GGA-PBE gives ScAlO3 in R3c (remark: without LO-TO splitting) a top zone-centre optical mode of 678 1/cm. r²SCAN predicts that the (001) facet of epsilon-dititanium nitride (6.0 Å slab) has a work function of 3.1 eV. Stillinger-Weber (force field) predicts that the (10-10) facet of 4H-zinc sulfide (10.0 Å slab) has a surface formation energy of 1.0 J m-2. r²SCAN gives Ta substituting for Ti (site 1 of 2) in HfZrTi2S8 in Pm (1 in 4) a net spin magnetization integrated over the cell of 0.937 μ_B and a largest on-site spin moment of 0.403 μ_B. PBE+D3(BJ) gives the neutral hydrogen interstitial (H_{i}) in gray arsenic (32-atom supercell, referenced to the pure elements) (remark: doubtful: it includes the strain energy of another functional's geometry) an E_f of 0.9 eV. GGA-PBE gives the (110) facet of AuCoMoTi in No. 99 (9.0 Å slab) a surface formation energy of 1.8 J m-2. GGA-PBEsol gives the (010) facet of AlInO3 in No. 9 (12.3 Å slab) an electron affinity χ of 4.6 eV. PBE+D3(BJ) predicts that VMoS3Se in No. 156 has an a of 3.182 Å and a lattice parameter c of 11.92 Å.